orthorhombic BNi$_3$Sr in Imma | r²SCAN | plasma energy ħω_p 2.90 eV | Fermi-surface rms average of v$_F$ 3.51 ×10⁵ m/s | electrical resistivity times electron MFP 21.9 ×10⁻¹⁶ Ω m² | ħω_p,min 2.67 eV | maximum plasma frequency 3.28 eV | resistivity scaling figure of merit ρλ for the best axis 19.7 ×10⁻¹⁶ Ω m²
cubic Al$_7$Ta in Fm-3m | r²SCAN | plasma energy ħω_p 5.26 eV | Fermi-surface rms average of v$_F$ 5.44 ×10⁵ m/s | electrical resistivity times electron MFP 11.5 ×10⁻¹⁶ Ω m²
monoclinic HfLaN$_3$Nb in P2$_1$/m | r²SCAN | plasma energy ħω_p 2.55 eV | Fermi-surface rms average of v$_F$ 3.25 ×10⁵ m/s | electrical resistivity times electron MFP 25.5 ×10⁻¹⁶ Ω m² | ħω_p,min 1.83 eV | maximum plasma frequency 3.18 eV | resistivity scaling figure of merit ρλ for the best axis 16.3 ×10⁻¹⁶ Ω m²
α-ThSi2-type AmSi$_2$ | r²SCAN | plasma energy ħω_p 2.29 eV | Fermi-surface rms average of v$_F$ 3.77 ×10⁵ m/s | electrical resistivity times electron MFP 38.2 ×10⁻¹⁶ Ω m² | ħω_p,min 1.98 eV | maximum plasma frequency 2.43 eV | resistivity scaling figure of merit ρλ for the best axis 33.7 ×10⁻¹⁶ Ω m²
orthorhombic AgBiNiTe$_3$ in Pnma | r²SCAN+rVV10 | plasma energy ħω_p 1.66 eV | Fermi-surface rms average of v$_F$ 3.58 ×10⁵ m/s | electrical resistivity times electron MFP 73.2 ×10⁻¹⁶ Ω m² | ħω_p,min 1.24 eV | maximum plasma frequency 2.04 eV | resistivity scaling figure of merit ρλ for the best axis 50.5 ×10⁻¹⁶ Ω m²
Hg2TeS in R3m | r²SCAN+rVV10 | plasma energy ħω_p 0.38 eV | Fermi-surface rms average of v$_F$ 1.97 ×10⁵ m/s | electrical resistivity times electron MFP 778 ×10⁻¹⁶ Ω m² | ħω_p,min 0.28 eV | maximum plasma frequency 0.42 eV | resistivity scaling figure of merit ρλ for the best axis 617 ×10⁻¹⁶ Ω m²
triclinic Al$_3$Ga$_4$Zn$_4$ in P-1 | r²SCAN | plasma energy ħω_p 8.54 eV | Fermi-surface rms average of v$_F$ 12.2 ×10⁵ m/s | electrical resistivity times electron MFP 8.88 ×10⁻¹⁶ Ω m² | ħω_p,min 7.47 eV | maximum plasma frequency 10.17 eV | resistivity scaling figure of merit ρλ for the best axis 6.65 ×10⁻¹⁶ Ω m²
orthorhombic B$_4$Ta$_3$Ti$_3$ in Amm2 | r²SCAN | plasma energy ħω_p 4.21 eV | Fermi-surface rms average of v$_F$ 3.21 ×10⁵ m/s | electrical resistivity times electron MFP 9.58 ×10⁻¹⁶ Ω m² | ħω_p,min 3.95 eV | maximum plasma frequency 4.64 eV | resistivity scaling figure of merit ρλ for the best axis 7.47 ×10⁻¹⁶ Ω m²